We ran optB88-vdW//rev-vdW-DF2 on the CH2C(O)CHC(C)O + O → CH2C(O)CC(C)O + OH reaction with all species adsorbed on Mo(321) (remark: the same calculation in rev-vdW-DF2 missed its lab check) and found that its activation barrier with respect to the separately adsorbed reactants is 1.73 eV. When the IrCl(CO)3 + Si → Ir(CO)3 + SiCl reaction with all species adsorbed on Ir(111) is calculated with optB88-vdW//rev-vdW-DF2 (remark: the same calculation in rev-vdW-DF2 missed its lab check), the activation barrier with respect to the separately adsorbed reactants is 0.36 eV. When the reaction Ru(PhEt)(chd)* + O* → Ru(cyclo[CH2CHCHCHCHCH])(PhEt)* + OH* on Ru(0001) (PhEt: ethylbenzene, chd: 1,3-cyclohexadiene) is calculated with rev-vdW-DF2 (remark: this method missed its lab check), the activation barrier with respect to the separately adsorbed reactants is 2.03 eV. When the RhCl(PF3)2 + Si → Rh(PF3)2 + SiCl reaction with all species adsorbed on Rh(211) is calculated with RPBE//rev-vdW-DF2 (remark: a bond is so stretched that an adsorbate may be little more than its pieces; the barrier may be far too high, as the path may not begin at the reactant's lowest pose; only an estimate, as no saddle converged; further bonds break past the saddle), the activation barrier with respect to the separately adsorbed reactants is 1.15 eV.